First-principles data

[ωB97M-V//ωB97X-D3(BJ)] vapor-phase conversion of Hf(CH3O)4 and Al(CH3)3 into Hf(CH3O)3(CH3) and Al(CH3O)(CH3)2 by exchange of ligands (remark: not checked against measurements): molar reaction enthalpy ΔrH at T = 298 K = 22.7 kJ mol⁻¹, molar Gibbs energy change on reaction at 100 °C and a pressure of 1 bar = 16.4 kJ mol⁻¹, molar Gibbs energy change on reaction at 200 °C and a pressure of 1 bar = 13.6 kJ mol⁻¹, molar Gibbs energy change on reaction at 300 °C and a pressure of 1 bar = 10.6 kJ mol⁻¹, molar Gibbs energy change on reaction at 400 °C and a pressure of 1 bar = 7.4 kJ mol⁻¹
[ωB97M-V//ωB97X-D3(BJ)] gas-phase reaction Si(OCH3)3(CH2CH2CH3) + cyclo[OSiH2OSiH2OSiH2] → Si(OCH3)2(CH2CH2CH3)(OSiH2OSiH2OSiH2OCH3), second reactant: a molecular model of a siloxane ring of three Si; surface modeled: silica (remark: not checked against measurements): molar reaction enthalpy ΔrH at T = 298 K = -56.9 kJ mol⁻¹, molar Gibbs energy change on reaction at 100 °C and a pressure of 1 bar = 7.1 kJ mol⁻¹, molar Gibbs energy change on reaction at 200 °C and a pressure of 1 bar = 25.0 kJ mol⁻¹, molar Gibbs energy change on reaction at 300 °C and a pressure of 1 bar = 42.9 kJ mol⁻¹, molar Gibbs energy change on reaction at 400 °C and a pressure of 1 bar = 60.7 kJ mol⁻¹
[r²SCAN+rVV10//PBE0-D3(BJ)] the gas-phase reaction SiCl4 → SiCl3 + Cl: enthalpy change for the reaction at 298 K = 443.8 kJ mol⁻¹
[ωB97M(2)//PBE0-D3(BJ)] gas-phase reaction SiH2(NHtBu)2 + HF → SiH2F(NHtBu) + tBuNH2 (remark: not checked against measurements): ΔH(298 K) of reaction = -87.4 kJ mol⁻¹
[RPBE//PBE0-D3(BJ)] the gas-phase reaction Al(CH2CHCH2)(CH3)2 → Al(CH3)2 + CH2CHCH2 (remark: not checked against measurements): enthalpy change for the reaction at 298 K = 234.7 kJ mol⁻¹
[ωB97M-V//ωB97X-D3(BJ)] gas-phase ligand exchange Nb((CH3)3CN)(N(CH3)2)3 + AlH3 → NbH((CH3)3CN)(N(CH3)2)2 + AlH2(N(CH3)2) (remark: not checked against measurements): molar reaction enthalpy ΔrH at T = 298 K = -14.3 kJ mol⁻¹, molar Gibbs energy change on reaction at 100 °C and a pressure of 1 bar = -29.5 kJ mol⁻¹, molar Gibbs energy change on reaction at 200 °C and a pressure of 1 bar = -34.1 kJ mol⁻¹, molar Gibbs energy change on reaction at 300 °C and a pressure of 1 bar = -38.9 kJ mol⁻¹, molar Gibbs energy change on reaction at 400 °C and a pressure of 1 bar = -43.8 kJ mol⁻¹
[PBE0-D3(BJ)//ωB97X-D3(BJ)] MoOF4 + Si2H6 → MoO(SiH3)F3 + SiH3F (silylation, gas phase) (remark: not checked against measurements): molar reaction enthalpy ΔrH at T = 298 K = -23.9 kJ mol⁻¹
[PW6B95-D3(BJ)//ωB97X-D3(BJ)] the gas-phase reaction WCl5 + Si(NH2)(OSiH3)3 → W(NH2)Cl4 + SiCl(OSiH3)3, second reactant: a molecular model of an amino group on oxide; surface modeled: silicon oxynitride (remark: not checked against measurements; strong spin-orbit coupling is left out): molar reaction enthalpy ΔrH at T = 298 K = -50.3 kJ mol⁻¹
[PBE0-D3(BJ)//ωB97X-D3(BJ)] vapor-phase conversion of SnCl2 and BH3 into SnHCl and BH2Cl by exchange of ligands (remark: not checked against measurements): molar reaction enthalpy ΔrH at T = 298 K = 47.3 kJ mol⁻¹
[r²SCAN+rVV10//PBE0-D3(BJ)] gas-phase reaction Al(CH3CH(CH2)CH3)2Cp → Al(CH3CH(CH2)CH3)2 + Cp (remark: not checked against measurements): enthalpy change for the reaction at 298 K = 325.1 kJ mol⁻¹
[r²SCAN+rVV10//PBE0-D3(BJ)] gas-phase reaction Al(Me-amd)Cl2 → AlCl2 + Me-amd, Me-amd: N,N'-dimethylacetamidinate (remark: not checked against measurements): enthalpy change for the reaction at 298 K = 491.5 kJ mol⁻¹
[ωB97M-V//PBE0-D3(BJ)] the gas-phase reaction InCl2(NHEt) → InCl2(NH2) + C2H4 (remark: not checked against measurements): ΔH(298 K) of reaction = 64.3 kJ mol⁻¹, ΔrG (298 K, 1 bar) = 17 kJ mol⁻¹, ΔrG (500 K, 1 bar) = -17 kJ mol⁻¹, ΔrG (700 K, 1 bar) = -52 kJ mol⁻¹